According to r2SCAN+rVV10, a 6-atom Re cluster on monolayer 1T-PtSe2 (lowest flat-lying form) has a minimum Re–Re distance within the cluster of 2.25 Å, a closest contact with a surface Se atom of 2.40 Å, a Σq_Bader over the cluster atoms of 1.15 e, a total Hirshfeld spin moment of the cluster of 2.5 Bohr magnetons and an adhesion energy of the cluster to the support, without cluster relaxation energy (positive = attractive) of 6.97 eV. According to r2SCAN+rVV10, Re_3/4H-SiC(0001) with each topmost Si atom capped by one H (lowest energy found, reactions with the surface allowed) (remark: it reacts with the surface, and a lower structure may well be missing) has a minimum Re–Re distance within the cluster of 2.24 Å, a closest contact with a surface H atom of 1.68 Å, a Σq_Bader over the cluster atoms of 0.49 e, a total Hirshfeld spin moment of the cluster of 0.7 Bohr magnetons and an adhesion energy of the cluster to the support, without cluster relaxation energy (positive = attractive) of 7.42 eV.